According to a mean-field microkinetic model on rev-vdW-DF2 (worse than guessing on published processes), Cu grown on Cu(111) by thermal [Cu(Me-amd)]2/(CH3)2NNH2 ALD (doses: 10 Pa for 2 s then 100 Pa for 10 s, with 5 s purges, Me-amd: N,N'-dimethylacetamidinate) (remark: this model missed its lab check; the precursor already loosens a ligand as it lands; the model has no sink for the precursor's carbon, so any that stays limits growth; no growth of Cu; that may be false, as this functional puts deposition too far uphill) has a net number of Cu atoms deposited per unit area per cycle at 100 °C of 0.066 atoms/nm².